r²SCAN run on amorphous In-Ga oxide (In:Ga = 2:1), O atom (bonded to 2 In and 1 Ga at 1.83 to 2.13 Å), defect-free, quenched sample 1 (remark: such values missed their lab check; a learned potential made the glass) finished: oxygen-17 quadrupolar coupling C_Q = 5.18 MHz, ηQ = 0.34
r²SCAN run on amorphous indium-zinc oxide (1:3 In:Zn), O atom (bonded to 2 In and 2 Zn; 2.72 Å from the defect) at interstitial H (charge -1; as H on metal; nearest metals Zn at 1.7 Å, Zn at 1.7 Å, In at 2.6 Å, Zn at 2.8 Å and Zn at 3.0 Å) (remark: such values missed their lab check; a learned potential made the glass; usually not the lowest form at this charge; includes a lasting rearrangement of the glass) finished: oxygen-17 quadrupolar coupling C_Q = 3.16 MHz, ηQ = 0.44
LAK on r2SCAN geometries run on a-InGaZnO₄ at a low density of 5.24 g/cm³, O atom (bonded to 1 In, 1 Ga and 1 Zn; 3.53 Å from the defect) at an O vacancy (charge 0; the missing O was bonded to 1 In, 1 Ga and 1 Zn; nearest metals In at 1.4 Å, Ga at 1.4 Å, Zn at 2.6 Å, Zn at 3.4 Å and Zn at 3.5 Å) (remark: such values missed their lab check; a learned potential made the glass) finished: oxygen-17 quadrupolar coupling C_Q = 4.58 MHz
r2SCAN with semicore states run on amorphous In-Ga-Zn oxide (In:Ga:Zn = 5:1:3), O atom (bonded to 1 Ga and 2 Zn at 1.85 to 1.95 Å), defect-free, quenched sample 2 (remark: such values missed their lab check; a learned potential made the glass) finished: oxygen-17 quadrupolar coupling C_Q = 4.49 MHz
LAK on r2SCAN geometries run on amorphous mixed oxide of indium, gallium and zinc in the atomic proportions 2:1:2, O atom (bonded to 3 In and 1 Zn; 3.00 Å from the defect) at an O vacancy (charge +2; the missing O was bonded to 2 In, 1 Ga and 1 Zn; nearest metals Zn at 2.0 Å, Ga at 2.4 Å, In at 2.4 Å, In at 2.4 Å and Zn at 3.2 Å) (remark: such values missed their lab check; a learned potential made the glass; includes a lasting rearrangement of the glass) finished: oxygen-17 quadrupolar coupling C_Q = 2.65 MHz
r²SCAN run on amorphous In-Ga-Zn oxide (In:Ga:Zn = 4:2:3), O atom (bonded to 4 In; 3.80 Å from the defect) at an O vacancy holding one H (charge -1; as H on metal; the missing O was bonded to 3 In and 1 Zn; nearest metals In at 1.9 Å, In at 2.2 Å, In at 2.2 Å, In at 2.4 Å and Zn at 2.9 Å) (remark: such values missed their lab check; a learned potential made the glass; it may ionize in a larger cell; metals trap two of the electrons, and in HSE06 such forms are almost never as stable as charge +1) finished: oxygen-17 quadrupolar coupling C_Q = 1.76 MHz, ηQ = 0.36
r²SCAN run on amorphous In-Ga-Zn oxide (In:Ga:Zn = 1:1:4), O atom (bonded to 3 Zn; 3.50 Å from the defect) at an O vacancy holding one H (charge -1; as H on metal; the missing O was bonded to 4 Zn; nearest metals Zn at 1.1 Å, Zn at 1.6 Å, Zn at 2.2 Å, Zn at 3.2 Å and Zn at 3.3 Å) (remark: such values missed their lab check; a learned potential made the glass; metals trap two of the electrons, and in HSE06 such forms are almost never as stable as charge +1; includes a lasting rearrangement of the glass) finished: oxygen-17 quadrupolar coupling C_Q = 4.22 MHz, ηQ = 0.38
r²SCAN run on amorphous mixed oxide of indium, gallium and zinc in the atomic proportions 1:3:2, O atom (bonded to 1 Ga and 2 Zn; 3.33 Å from the defect) at an O vacancy holding one H (charge -1; as H on metal; the missing O was bonded to 1 In, 1 Ga and 1 Zn; nearest metals Zn at 1.5 Å, Ga at 1.6 Å, In at 2.4 Å, Ga at 3.1 Å and Zn at 3.3 Å) (remark: such values missed their lab check; a learned potential made the glass; the structure isn't a minimum in HSE06; metals trap two of the electrons, and in HSE06 such forms are almost never as stable as charge +1) finished: oxygen-17 quadrupolar coupling C_Q = 5.49 MHz, ηQ = 0.52
r2SCAN with semicore states run on amorphous mixed oxide of indium, gallium and zinc in the atomic proportions 1:1:2, O atom (bonded to 1 In and 3 Zn at 1.94 to 2.25 Å), sample 3, generated by quenching, no defect introduced (remark: such values missed their lab check; a learned potential made the glass) finished: oxygen-17 quadrupolar coupling C_Q = -1.49 MHz
LAK on r2SCAN geometries run on amorphous mixed oxide of indium, gallium and zinc in the atomic proportions 2:2:1, O atom (bonded to 1 In, 2 Ga and 1 Zn at 1.87 to 2.22 Å), sample 5, generated by quenching, no defect introduced (remark: such values missed their lab check; a learned potential made the glass) finished: oxygen-17 quadrupolar coupling C_Q = -1.93 MHz
LAK on r2SCAN geometries run on amorphous mixed oxide of indium, gallium and zinc in the atomic proportions 3:2:1, O atom (bonded to 3 In and 1 Ga; 2.74 Å from the defect) at interstitial H (charge +1; as a hydroxyl; nearest metals Ga at 2.4 Å, In at 2.6 Å, Zn at 2.6 Å, Ga at 2.8 Å and In at 3.1 Å) (remark: such values missed their lab check; a learned potential made the glass) finished: oxygen-17 quadrupolar coupling C_Q = -2.24 MHz
r²SCAN run on amorphous mixed oxide of indium, gallium and zinc in the atomic proportions 5:1:6, O atom (bonded to 2 In and 1 Zn; 2.89 Å from the defect) at interstitial H (charge +1; as a hydroxyl; nearest metals Zn at 2.6 Å, In at 2.7 Å, In at 2.7 Å, In at 2.9 Å and Zn at 2.9 Å) (remark: such values missed their lab check; a learned potential made the glass) finished: oxygen-17 quadrupolar coupling C_Q = 4.69 MHz, ηQ = 0.31
r²SCAN run on amorphous mixed oxide of indium, gallium and zinc in the atomic proportions 3:1:1, O atom (bonded to 4 In; 2.83 Å from the defect) at an O vacancy holding one H (charge -1; as H on metal; the missing O was bonded to 3 In; nearest metals In at 1.8 Å, In at 2.0 Å, In at 2.5 Å, Zn at 2.6 Å and In at 3.6 Å) (remark: such values missed their lab check; a learned potential made the glass; metals trap two of the electrons, and in HSE06 such forms are almost never as stable as charge +1) finished: oxygen-17 quadrupolar coupling C_Q = 3.52 MHz, ηQ = 0.45
LAK on r2SCAN geometries run on amorphous mixed oxide of indium, gallium and zinc in the atomic proportions 2:1:1, O atom (bonded to 1 In, 1 Ga and 1 Zn; to 1 In, 2 Ga and 1 Zn without the defect; 2.80 Å from the defect) at interstitial H (charge -1; as H on metal; nearest metals Ga at 1.9 Å, In at 2.0 Å, Zn at 2.5 Å, In at 3.0 Å and In at 3.1 Å) (remark: such values missed their lab check; a learned potential made the glass; usually not the lowest form at this charge) finished: oxygen-17 quadrupolar coupling C_Q = 3.82 MHz
r²SCAN run on amorphous mixed oxide of indium, gallium and zinc in the atomic proportions 1:2:1, O atom (bonded to 1 In and 2 Ga; 3.46 Å from the defect) at an O vacancy holding two H (charge +2; as one H on metal and a hydroxyl; the missing O was bonded to 1 Ga and 3 Zn; nearest metals Zn at 1.8 Å, Zn at 1.9 Å, Zn at 2.1 Å, Ga at 2.4 Å and In at 3.4 Å) (remark: such values missed their lab check; a learned potential made the glass) finished: oxygen-17 quadrupolar coupling C_Q = 3.42 MHz, ηQ = 0.79
r²SCAN run on amorphous indium-gallium oxide (1:1 In:Ga), O atom (bonded to 1 In and 3 Ga; to 1 In and 2 Ga without the defect; 3.07 Å from the defect) at an O vacancy (charge +2; the missing O was bonded to 1 In and 2 Ga; nearest metals Ga at 1.8 Å, In at 2.3 Å, Ga at 2.7 Å, Ga at 2.8 Å and In at 3.2 Å) (remark: such values missed their lab check; a learned potential made the glass; includes a lasting rearrangement of the glass) finished: oxygen-17 quadrupolar coupling C_Q = -2.94 MHz, ηQ = 0.67
HSE06 on r2SCAN geometries run on amorphous gallium-zinc oxide (1:5 Ga:Zn), O atom (bonded to 4 Zn; 3.21 Å from the defect) at interstitial H (charge -1; as a hydroxyl; nearest metals Zn at 2.5 Å, Zn at 2.5 Å, Zn at 2.6 Å, Zn at 2.6 Å and Zn at 3.1 Å) (remark: such values missed their lab check; a learned potential made the glass; metals trap two of the electrons, and in HSE06 such forms are almost never as stable as charge +1; includes a lasting rearrangement of the glass) finished: oxygen-17 quadrupolar coupling C_Q = 2.67 MHz
r2SCAN with semicore states run on amorphous Ga-Zn oxide (Ga:Zn = 1:2), O atom (bonded to 1 Ga and 3 Zn at 1.88 to 2.18 Å), defect-free, quenched sample 1 (remark: such values missed their lab check; a learned potential made the glass) finished: oxygen-17 quadrupolar coupling C_Q = -2.33 MHz
HSE06 on r2SCAN geometries run on amorphous mixed oxide of indium, gallium and zinc in the atomic proportions 1:3:6, O atom (bonded to 1 Ga and 4 Zn; 3.41 Å from the defect) at an O vacancy holding two H (charge 0; as two H on metals; the missing O was bonded to 1 Ga and 3 Zn; nearest metals Ga at 1.9 Å, Zn at 2.0 Å, Zn at 2.0 Å, Zn at 2.3 Å and Ga at 3.4 Å) (remark: such values missed their lab check; a learned potential made the glass) finished: oxygen-17 quadrupolar coupling C_Q = -1.99 MHz
r²SCAN run on amorphous mixed oxide of indium, gallium and zinc in the atomic proportions 3:1:2, O atom (of a hydroxyl; neighbours Zn at 2.08 Å (which has 4 O), In at 2.24 Å (6 O), In at 2.24 Å (5 O); H at 0.971 Å; 0.97 Å from the defect) at interstitial H (charge -1; as a hydroxyl; nearest metals Zn at 2.4 Å, Zn at 2.4 Å, In at 2.6 Å, In at 2.7 Å and In at 2.9 Å) (remark: such values missed their lab check; a learned potential made the glass; the structure isn't a minimum in HSE06; it may ionize in a larger cell; metals trap two of the electrons, and in HSE06 such forms are almost never as stable as charge +1; includes a lasting rearrangement of the glass) finished: oxygen-17 quadrupolar coupling C_Q = -6.17 MHz, ηQ = 0.31
r2SCAN with semicore states run on amorphous indium-zinc oxide (2:1 In:Zn), O atom (bonded to 3 In and 1 Zn at 1.98 to 2.12 Å), sample 1, generated by quenching, no defect introduced (remark: such values missed their lab check; a learned potential made the glass) finished: oxygen-17 quadrupolar coupling C_Q = -1.53 MHz
r²SCAN run on amorphous indium-zinc oxide (1:5 In:Zn), O atom (bonded to 4 Zn; 3.28 Å from the defect) at an O vacancy holding one H (charge +1; as H on metal; the missing O was bonded to 4 Zn; nearest metals Zn at 1.9 Å, Zn at 2.0 Å, Zn at 2.0 Å, Zn at 2.8 Å and Zn at 3.1 Å) (remark: such values missed their lab check; a learned potential made the glass) finished: oxygen-17 quadrupolar coupling C_Q = 1.83 MHz, ηQ = 0.35
LAK on r2SCAN geometries run on amorphous indium-zinc oxide (1:1 In:Zn), O atom (bonded to 3 In and 1 Zn at 2.01 to 2.32 Å), sample 1, generated by quenching, no defect introduced (remark: such values missed their lab check; a learned potential made the glass) finished: oxygen-17 quadrupolar coupling C_Q = 2.60 MHz
LAK on r2SCAN geometries run on amorphous In-Ga-Zn oxide (In:Ga:Zn = 10:1:1), O atom (bonded to 3 In; 3.28 Å from the defect) at an O vacancy (charge 0; the missing O was bonded to 2 In and 1 Zn; nearest metals In at 1.7 Å, In at 1.9 Å, Zn at 2.1 Å, In at 3.4 Å and In at 3.5 Å) (remark: such values missed their lab check; a learned potential made the glass; it may ionize in a larger cell) finished: oxygen-17 quadrupolar coupling C_Q = 3.60 MHz
LAK on r2SCAN geometries run on amorphous indium-zinc oxide (1:2 In:Zn), O atom (bonded to 2 In and 2 Zn; 3.27 Å from the defect) at interstitial H (charge +1; as a hydroxyl; nearest metals Zn at 2.3 Å, In at 2.6 Å, In at 2.8 Å, In at 2.9 Å and Zn at 3.2 Å) (remark: such values missed their lab check; a learned potential made the glass) finished: oxygen-17 quadrupolar coupling C_Q = -1.14 MHz
LAK on r2SCAN geometries run on amorphous indium-zinc oxide (5:1 In:Zn), O atom (bonded to 3 In; 3.70 Å from the defect) at an O vacancy (charge +2; the missing O was bonded to 2 In and 1 Zn; nearest metals In at 1.9 Å, Zn at 2.0 Å, In at 2.2 Å, In at 3.0 Å and In at 3.2 Å) (remark: such values missed their lab check; a learned potential made the glass; the structure isn't a minimum in HSE06) finished: oxygen-17 quadrupolar coupling C_Q = 4.85 MHz